Calculated properties

Q: What does a mean-field microkinetic model on RPBE//rev-vdW-DF2 (worse than guessing on published processes) give for two-step (AB) thermal ALD of Pt on single-crystal Pt(111), A = PtF6, B = CH3OH (doses: 10 Pa for 2 s then 100 Pa for 10 s, with 5 s purges) (remark: this model missed its lab check; depends on steps whose barriers are unknown; etching; that may be false, as this functional puts deposition too far uphill)?
A: The net Pt loading per cycle at T = 200 °C is -1.4 atoms/nm², the net Pt loading per cycle at T = 300 °C is -210 atoms/nm² and the net Pt loading per cycle at T = 400 °C is -47000 atoms/nm².

Q: What does r²SCAN+rVV10 give for the reaction C-C + HBr → C-Br + H-C of one molecule with one C-C bond in hydrogenated amorphous carbon with 36 atomic percent hydrogen (simulated as C96H54) (at one 1.58 Å bond picked for a low transition state, with the attacked C bonded to 4 C, and the leaving C to 1 H and 2 C at angles of 110° and 125° to the bond) (remark: barely checked against measurements; the glass is a bond-switching model; probably about 0.2 eV too low, to judge by coupled cluster on molecules; the molecule is no longer intact at the start; a higher saddle may lie on the way)?
A: The reaction barrier measured from the molecule's most stable state beside the bond is 1.83 eV.

Task: estimate the PBEsol on HSE06 geometries result for the Mg(Zn)-Ag(Zn) complex in zinc monoxide (ZnO) (charge state 0, total spin 1/2, approximate point group C1).
Answer: spin population summed over all Ag atoms 0.33 electrons, spin population summed over all Mg atoms 0.00 electrons, spin population summed over all O atoms 0.59 electrons and spin population summed over all Zn atoms 0.08 electrons

Task: estimate the r²SCAN+rVV10 result for the etch step PF3(g) → F (on 1 Al) + PF2 (on 1 Al and 1 O), with the surface's Al-O parted (PF3 breaking its P-F bond) on clean alpha-Al2O3 (0001) (in-plane cell area of 1.37 nm²) (remark: so low a frequency is only rough).
Answer: lower limit for the imaginary reaction-coordinate frequency of the activated complex 119 cm^-1

Q: What does r²SCAN+rVV10 give for a freestanding GaN thin film with (0001) orientation and 6 cation layers derived from the wurtzite structure (P63mc) (1 H⁺ on the negative surface balanced by as many NH2⁻ on the positive surface, adsorbed in a 35 Å² (2×2) cell) (remark: not checked against measurements; unsure, as the film's gap is nearly or fully closed in r2SCAN+rVV10; without spin, though a triplet is lower in r2SCAN+rVV10; it may have no barrier to the lower form; sensitive to the arrangement of H; only metastable)?
A: The vacuum level on the side the polarization points toward minus that on the opposite side is -2.54 eV.

Q: What does HSE06 on r²SCAN geometries give for a Zn atom (bonded to 4 O at 1.95 to 2.09 Å) in amorphous oxide of Ga and Zn in the atomic ratio 2:1 (no defects, quench #5) (remark: such values missed their lab check; a learned potential made the glass)?
A: The zinc-67 quadrupolar coupling C_Q is 22.2 MHz.

Task: estimate the HSE06 result for the V(O)-C(O) complex in beta-gallium sesquioxide (space group C2/m) (O sites: CN = 3 to Ga, d_avg = 1.91 Å, and CN = 4 to Ga, d_avg = 2.01 Å, M = 0 μB (q = +2), 1 μB (q = +1), metastable at q = +2) (remark: one charge is never the lowest (negative U); such barriers missed their lab check, and real ones can be far lower).
Answer: classical electron capture barrier at charge +2 from the configuration coordinate diagram 0.59 eV and Marcus barrier for electron capture in charge state +2 0.58 eV

Task: estimate the PBEsol ΔSCF on r²SCAN+rVV10 geometries result for a surface Si atom (bonded to 4 Ni and Si, and to F of the adsorbate; 0.1 Å above the adsorbate-free surface's top heavy atom; one of 2 alike) beside reacted TaF5 (split into F4Ta (on Si) and F (on Si)) on bare, unpassivated NiSi(010) (space group No. 62, Pnma setting, b shortest) (θ = 0.89 nm⁻²) (remark: its lab check passed, but had no case like this; the thin slab distorts; the surface is metastable, as it has a lower form; other products may be lower).
Answer: EB(Si 2p3/2) (EF = 0, calibrated to one experimental line) 100.21 eV and XPS chemical shift of Si 2p3/2 from the substrate component 0.45 eV

Q: What does G0W0@ωB97X-D3(BJ)//ωB97X-D3(BJ) give for gaseous Sb(NEtMe)2(OH) (name: bis(ethylmethylamido)(hydroxo)antimony) (remark: not checked against measurements)?
A: The IE of occupied level 8, numbered from the top with degenerate levels merged is 13.1 eV, the IE of occupied level 9, numbered from the top with degenerate levels merged is 13.3 eV, the IE of occupied level 10, numbered from the top with degenerate levels merged is 13.9 eV, the IE of occupied level 11, numbered from the top with degenerate levels merged is 14.6 eV, the IE of occupied level 12, numbered from the top with degenerate levels merged is 14.9 eV and the IE of occupied level 13, numbered from the top with degenerate levels merged is 15.7 eV.

Q: What does r2SCAN give for polar orthorhombic HfO2 (space group 29) with cation-site Gd at 12.5% and compensating O vacancies on 3.12% of the O sublattice ((001)-oriented film at 0% epitaxial strain, biaxial, one Hf28Gd4O62 special quasirandom structure, uniform switching through the t-phase) (remark: not checked against measurements)?
A: The ferroelectric switching barrier is 46.5 meV per formula unit, the energy of the switched state referenced to the as-built state, dopants staying on the same sites is 41.7 meV per formula unit and the switched charge density along c divided by two (Ps) is 35.7 μC/cm².

Task: estimate the HISS result for a Ga vacancy near the interface of SiO2 on polar Al0.25Ga0.75N (3.2 Å into the Al0.25Ga0.75N from interface 1, the metal face, (0001), of Al0.25Ga0.75N against SiO2, at a site bonded to 4 N, Fermi level at the VBM of Al0.25Ga0.75N, against α-Ga) (remark: one site in one model; a broken-symmetry spin state; a hybrid's energy for a metal is a doubtful reference; not checked against measurements).
Answer: formation energy, charge state +1 6.29 eV

Q: What does PBEsol on HSE06 geometries give for Mn on C's site in C (space group Fd-3m) (charge 0, spin 1/2, about D2d symmetry, nucleus: C with 4 C at 1.51 to 1.55 Å, 2.56 Å from the atom with the most spin, mean of 8 alike)?
A: The isotropic ¹³C hyperfine coupling constant is 4.74 MHz, the axial component b of the carbon-13 hyperfine tensor (A∥ = a + 2b) is 1.39 MHz and the net spin within the atom's Voronoi cell is 0.004 electrons.

Task: estimate the r2SCAN result for V migration by the vacancy mechanism in Ta2AlC (space group P63/mmc) (on Al's site, paired with a vacancy of Al) (remark: not checked against measurements).
Answer: solute–vacancy binding energy (positive = attractive) -0.05 eV

Q: What does harmonic transition-state theory on optB88-vdW//rev-vdW-DF2 give for the surface reaction H2O2(ads) → 2 OH(ads) on Ir(111) with 1.9 EtCp per nm² coadsorbed (A = 1.61 nm²) (remark: the same calculation in rev-vdW-DF2 missed its lab check on clean surfaces' barriers)?
A: The lg(k_fwd/s⁻¹) at 200 °C is 12.8, the lg(k_fwd/s⁻¹) at 300 °C is 12.8, the lg(k_fwd/s⁻¹) at 400 °C is 12.9 and the log10 of the reverse rate constant in s⁻¹ at 300 °C, per site at unit coverages is -9.4.

Task: estimate the PBEsol result for interstitial Ru in wurtzite BeO (space group P63mc) (in the lowest form on its migration path) (remark: a rival form or path lies close; the supercell may bias an open shell's anisotropy; not checked against measurements).
Answer: lowest principal elastic dipole moment at charge +1 and EF = Ev (positive sign: defect expands the lattice) 19.3 eV, second-largest principal value of the elastic dipole tensor Pij at q = +1 with the Fermi level at the valence band edge (positive sign for expansion) 25.1 eV and largest elastic dipole eigenvalue at charge +1, Fermi energy at the valence-band maximum (positive if the lattice expands) 45.8 eV

Task: estimate the RPBE//r²SCAN+rVV10 result for the etch step *Si + *NH2 + HBr(g) → *Si-Br + NH3(g) (HBr turning NH2 into NH3; once the site has reacted with 2 HBr) on clean (0001) face of beta-Si3N4 (in-plane cell area of 1.50 nm²) (remark: not checked against measurements; the surface is metastable, as it has a lower form).
Answer: activation energy Ea with respect to the adsorbed reactant state 0.68 eV, ΔE‡ measured from the separated reactants 0.46 eV and backward activation energy Ea,b (adsorbed products as reference) 1.92 eV

Task: estimate the LAK on r²SCAN geometries result for a Ga atom (bonded to 4 O; to 5 O without the defect; 2.02 Å from the defect) at an O vacancy (charge +2; the missing O was bonded to 1 In and 2 Ga; nearest metals Ga at 2.0 Å, Ga at 2.3 Å, In at 2.5 Å, Ga at 2.9 Å and Ga at 3.1 Å) in amorphous In-Ga oxide (In:Ga = 1:2) (remark: such values missed their lab check; a learned potential made the glass).
Answer: NQCC C_Q for Ga-71 15.8 MHz

Task: estimate the r²SCAN + Landauer transport result for C impurity at the bcc W Σ5 (310)[001] symmetric tilt GB (interstitial segregant, 1.26 atoms/nm² of boundary) (remark: this method missed its lab check on pure metals' clean boundaries; may not be converged).
Answer: excess specific resistance relative to the clean boundary -0.010 fΩ m², RA product 1.13 fΩ m², average reflection probability R 49.5 % and Landauer conductance per unit area 0.4395 ×10¹⁵ S/m²

Q: What does r²SCAN+rVV10 give for the polar Pca2₁ phase of Hf0.5Zr0.5O2 with 9.38 cat.% Y and 9.38 cat.% V (no applied stress, one quasirandom Hf13Zr13Y3V3O64 supercell, single-domain homogeneous reversal, Pbcm-mediated, O crossing from one side of the cation planes to the other) (remark: this method missed its lab check; the polar phase is strongly distorted; real films switch at far lower fields)?
A: The theoretical intrinsic coercivity from the steepest slope of the polarization-reversal path, forward is 13.5 MV/cm and the Ec,int from the path's maximum slope, backward direction is 8.7 MV/cm.

Task: estimate the HSE06 on r²SCAN geometries result for an In atom (bonded to 6 O at 2.15 to 2.27 Å) in amorphous oxide of In and Zn in the atomic ratio 1:2 (no defects, quench #7) (remark: such values missed their lab check, which had only other elements; a learned potential made the glass).
Answer: C_Q (e²qQ/h) of ¹¹⁵In 95 MHz

Q: What does PBEsol give for Al on the Mo site at the coincidence interface between tetragonal MoSi2(110) and Ti-terminated TiN(111) (area per solute 0.71 nm², supercell with 4:9 surface cells, rotation angle 0.1°, in-plane strains in TiN of 0.9% and 0.6%) (remark: not checked against measurements; an idealized interface, with no sites tried inside the TiN)?
A: The lowest segregation energy, referenced to a substitutional site in bulk MoSi2 (negative values favour segregation) is -2.00 eV.

Q: What does rev-vdW-DF2 give for the band of the bend of NH bonded to three Al (the highest in wavenumber of 4 such; one mode per cell) at the reacting site before the step N-H* + N-Hf(NH2)3* → (N)2Hf(NH2)2* + NH3 (earlier: HfCl4 binds at N-H and loses Cl as HCl, then NH3 replaces the grafted group's Cl with NH2, releasing HCl (three times)) on AlN(10-10) with NH2 and H coadsorbed one per site on all first-layer Al and N atoms respectively (simulation cell of 0.9 nm²)?
A: The harmonic frequency is 1050 cm^-1.

Task: estimate the r2SCAN result for a metal with a share of the trapped electrons at an O vacancy (charge 0) in amorphous oxide with a metal composition of In:Ga:Zn = 3:1:2 (remark: such values missed their lab check; a learned potential made the glass; some sites include a lasting rearrangement of the glass).
Answer: absolute ⁷¹Ga C_Q (mean of 6 sites where that metal is Ga) 14.5 MHz, lowest gallium-71 quadrupolar coupling magnitude C_Q across 6 sites where the atom is gallium 9.8 MHz, ⁷¹Ga nuclear quadrupole coupling constant C_Q (largest absolute value, 6 sites with Ga in that position) 20.3 MHz and 1σ spread of the ⁷¹Ga NQCC (C_Q, absolute value) across 6 Ga-occupied sites 4.7 MHz

Q: What does harmonic transition-state theory on RPBE//rev-vdW-DF2 give for the reaction Al(CH3CH(CH2)CH3)2(iPr-amd)* → Al(CH3CH(CH2)CH3)2* + iPr-amd* on Al/Cu-terminated θ-CuAl2(101) (iPr-amd: N,N'-diisopropylacetamidinate) (remark: the surface itself rearranges; the reactant is unbound in this method, so this means little)?
A: The lg(k_fwd/s⁻¹) at 200 °C is 10.2, the lg(k_fwd/s⁻¹) at 300 °C is 10.8 and the lg(k_fwd/s⁻¹) at 400 °C is 11.2.